First-principles data

We ran ωB97M-V//ωB97X-D3(BJ) on gaseous Fe(CO)2(NO)2 (name: dicarbonyldinitrosyliron) (remark: spin-contaminated) and found that its change in the cation's energy on relaxing from the neutral's geometry is -0.44 eV.